{"formula": "Sn3Pb3S2Se4", "sg": "C2", "xc": "PET-OMAD-S (machine-learned potential)", "remark": "doubtful: the cell and its end members may not have kept one structure", "mixing energy relative to Pb₃SSe₂ and Sn₃SSe₂ in the Immm structure [meV per atom]": -0.793}